Calculations on the Mg-Y-Pd-Au compound MgYPdAu (space group F4̄3m) with rMS-RPBEl (remark: doubtful: it includes the strain energy of another functional's geometry) yield an E_form of -0.81 eV/atom.
Calculations on the (110) surface of Y2AuZn (space group Fm-3m) (10.0 Å film) with OFR2 (remark: doubtful: it includes the strain energy of another functional's geometry) yield a surface energy of 1.08 J/m².
Calculations on the (110) surface of Ti2RuRh (space group Fm-3m) (8.6 Å film) with DFT (r2SCAN) yield a surface energy of 2.09 J/m².
With r2SCAN+SOC, we obtain for the copper hafnium phosphide CuHfP₂ (space group P4/nmm) an E_form of -0.76 eV/atom.
With r2SCAN+rVV10, we obtain for Ge₂Sb₄SeTe₇ (space group Pm) an a of 7.293 Å, a cell length b of 4.212 Å and a lattice parameter c of 14.16 Å.
Calculations on a Pd_Sc center in rock-salt scandium mononitride (substituted fraction x = 1/16) with vdW-DF yield a calculated largest energy gap near the Fermi level of 0.225 eV and a calculated electronic gap between occupied and empty levels of 0.000 eV. When undoped ScN (Fm-3m) is measured, the band gap is 0.9 eV.
Calculations on the Nb-Ru-Al compound NbRu₆Al₅ (space group Immm) with MACE-MPA-0 (machine-learned potential) yield an E_form of -0.66 eV/atom.
Calculations on a (100) film of W-Rh-Co compound WRh₂Co (~8 Å thick ({0001} of the parent hexagonal lattice), outermost Co replaced by Cu) with HISS (remark: doubtful: a missing or small moment may come from starting with too little spin, or none) yield a vacuum work function of 5.23 eV.
With HISS, we obtain for the (110) facet of Mg-Zn-Ga compound Mg₂Zn₃Ga₄ (space group Fmmm) (thickness t = 6.6 Å) a calculated energy gap of 0.00 eV.
Calculations on Cu substituting for Pt (next to 2 Mo, 6 Ni and 4 Pt) in MoPt6Ni5 (space group Cmmm) (1 in 18) with DFT (r2SCAN) (remark: doubtful) yield a M_tot per cell of 11.55 μB.
With r2SCAN+D3(BJ), we obtain for an In_Hf center in hafnium zirconium titanium selenide Hf₂ZrTiSe₈ (space group C2/m) (substituted fraction x = 1/8) a substitution energy E_sub of 3.67 eV.
With DFT (r2SCAN), we obtain for Fe3S4 (space group C2/m) an E_form of -0.41 eV/atom.
With vdW-DF3-opt1, we obtain for a neutral V_Zr center (site 4 of 4) in zirconium titanium nitride Zr₅Ti₃N₈ (space group Cmm2) (supercell of 32 atoms) a DOS near E_F (about ±0.4 eV) of 0.353 states/eV per atom.
With HISS, we obtain for the (101̄0) facet of Mg-Y-Ir-Pt compound Mg₃Y₃IrPt₂ (space group P6̄2m) (thickness t = 6.3 Å) a calculated energy gap of 0.00 eV.
Calculations on a Mo_Mg center in trimagnesium dinitride (Mg₃N₂) (space group Ia3̄) (substituted fraction x = 1/24) with hybrid DFT (HSE06) yield an a of 9.942 Å, a mean distance between the dopant and its 4 nearest neighbours of 2.201 Å and a change in average atomic volume of 0.703 %.
Calculations on a neutral Al_In center (site 1 of 2) in indium aluminum nitride In₂AlN₃ (space group P6₃mc) (48-atom cell, chemical potentials of the pure elements) with DFT (r2SCAN) yield a formation energy of -3.04 eV.
Calculations on the (112̄0) facet of Sr-Mg-Pt compound SrMg₂Pt (space group R3m) (thickness t = 11.5 Å) with optB88-vdW (remark: doubtful: it includes the strain energy of another functional's geometry) yield a surface energy of 0.76 J/m².
With DFT (r2SCAN), we obtain for a neutral Se_S center in FeSeS (space group P2₁3) (24-atom cell, chemical potentials of the pure elements) a formation energy of 0.49 eV.
With hybrid DFT (HSE06), we obtain for MnN4H8Cl2 (space group C2/m) a calculated largest energy gap near the Fermi level of 4.858 eV, a calculated electronic gap between occupied and empty levels of 4.858 eV and a largest atomic spin magnetic moment of 4.505 μB.
With PET-OMat-S (machine-learned potential), we obtain for Ga₂Al₂PSbAs₂ (space group Pm) a polycrystalline P-wave velocity of 5.146 km s⁻¹, a transverse sound velocity v_t of the polycrystalline aggregate of 2.996 km s⁻¹ and a Θ_D (elastic) of 341.2 K.
Calculations on Sc₇Ge₂Te₂(010) (space group Imm2) (thickness t = 6.9 Å) with hybrid DFT (HSE06) yield a DOS near E_F (about ±0.2 eV) of 0.700 states/eV per atom.
Calculations on the cesium iron bromide Cs₃FeBr₅ (space group I4/mcm) with hybrid DFT (HSE06) yield an a of 9.844 Å and a lattice parameter c of 15.36 Å. In experiments on it, a = 9.6, c = 15.35 Å (Cs3CoCl5 type, powder, X-ray diffraction).
Calculations on a Rh_Hf center in hafnon (hafnium orthosilicate) (substituted fraction x = 1/8) with hybrid DFT (HSE06) yield a calculated largest energy gap near the Fermi level of 2.482 eV, a calculated electronic gap between occupied and empty levels of 1.892 eV, a M_tot per cell of 1 μB and a largest atomic spin magnetic moment of 0.616 μB. In experiments on undoped HfSiO4 (amorphous), the band gap is 6.0 eV.
With hybrid DFT (HSE06), we obtain for the (110) facet of beryllium zinc sulfide BeZnS₂ (space group I4̄2d) (thickness t = 5.4 Å) a calculated energy gap of 3.67 eV.